DFT results

With r2SCAN, we obtain for CdK6O4 in #186 (evaluated at temperature T = 300 K) a lattice thermal conductivity of 1.6 W/(m K), an isotopically pure lattice thermal conductivity of 1.6 W/(m K), a lattice thermal conductivity in 100 nm grains of 1.3 W/(m K), a lattice thermal diffusivity of 0.80 mm²/s, an isochoric heat capacity of 1.96 MJ/(m³ K) and a heat capacity weighted anharmonic linewidth percent of frequency of 5.9.
Calculations on Zr5Sb4 in P63/mcm with r2SCAN (remark: without LO-TO splitting) yield a highest zone-center phonon of 252 cm⁻¹.
Calculations on CaAl2O7B2 in #167 (evaluated at temperature T = 600 K) with r2SCAN yield a lattice thermal conductivity of 2.3 W/(m K), an isotopically pure lattice thermal conductivity of 2.3 W/(m K), a lattice thermal conductivity in 100 nm grains of 2.1 W/(m K), a lattice thermal diffusivity of 0.85 mm²/s, an isochoric heat capacity of 2.65 MJ/(m³ K) and a heat capacity weighted anharmonic linewidth percent of frequency of 5.4.
With r2SCAN, we obtain for BiBa3O in #221 a phonon energy below which half of the resistivity at 77 K lies of 7.9 meV.
With r2SCAN, we obtain for Pt3Ge2 in #62 a rms displacement along one axis at 0 K (Pt) of 0.033 Å and a rms displacement along one axis at 0 K (Ge) of 0.040 Å.
With r2SCAN, we obtain for delafossite-type copper tantalum nitride an electronic permittivity of 13.4, an ionic permittivity of 124, a refractive index of 3.66, a birefringence of 0.406, a reflectance below the gap of 0.325 and an electronic polarisability of 9.50 Å³ per formula unit.
Calculations on ZnCdSe2 in #156 with r2SCAN and r2SCAN+rVV10 yield an electronic permittivity of 6.40, an ionic permittivity of 3.15, a refractive index of 2.53, a birefringence of 0.046, a reflectance below the gap of 0.188 and an electronic polarisability of 15.5 Å³ per formula unit.
Calculations on Y2TeO6 in #19 (evaluated at temperature T = 600 K) with r2SCAN yield a frequency below which heat is carried (50%) of 59 cm-1 and a frequency below which heat is carried (90%) of 127 cm-1.